First-principles data

| crystal | space group | method | result |
|---|---|---|---|
| AgSbTe | Pnma | DFT-r2SCAN | ΔEf -0.1 eV/atom |
| W₇Ti | P4/mmm | DFT-r2SCAN | volume 16 Å^3/atom |
| MoScB₄ (112) | Immm | RPBE | hydrogen adsorption energy calculated with the RPBE functional -0.76 eV; sulfur adsorption energy calculated with the RPBE functional -2.09 eV; DFT-RPBE ΔΔE_ads(H − S) 1.33 eV |
| PZT 75/25 (100) | I4mm | DFT-r2SCAN | γ_surf 0.9 J m⁻² |